Simulation summary

Task: estimate the MS1 result for MgSnF6 (No. 225) (remark: doubtful).
Answer: hole mass (harmonic mean over directions) 2.889 m_e

Q: What does r²SCAN give for MgLu2HfO6 (No. 148) (remark: doubtful)?
A: The hole mass (harmonic mean over directions) is 3.783 m_e.

Q: What does r²SCAN give for LuGaO3 (No. 74) (remark: doubtful)?
A: The hole mass (harmonic mean over directions) is 1.316 m_e.

Task: estimate the HSE06 result for Rb2CsNbO4 (I-42m) (remark: doubtful).
Answer: hole mass (harmonic mean over directions) 3.067 m_e

Q: What does PBEsol give for Cs2KAlH6 (No. 225)?
A: The hole mass (harmonic mean over directions) is 3.024 m_e, the shear modulus (Hill average) is 17.51 GPa, the Young's modulus (Hill average) is 42.22 GPa, the elastic constant C11 is 48.71 GPa and the elastic constant C12 is 11.50 GPa.

Q: What does PBEsol give for Be2Hg2Zn3Te7 (No. 160)?
A: The hole mass (harmonic mean over directions) is 0.183 m_e, the shear modulus (Hill average) is 21.98 GPa, the Young's modulus (Hill average) is 57.37 GPa, the elastic constant C11 is 78.40 GPa and the elastic constant C12 is 31.60 GPa.

Q: What does LDA give for YHBrI (No. 160)?
A: The hole mass (harmonic mean over directions) is 1.027 m_e, the shear modulus (Hill average) is 21.22 GPa, the Young's modulus (Hill average) is 52.69 GPa, the elastic constant C11 is 106.8 GPa and the elastic constant C12 is 24.08 GPa.

Q: What does r²SCAN give for Cs2AgRhCl6 (Fm-3m)?
A: The hole mass (harmonic mean over directions) is 3.200 m_e.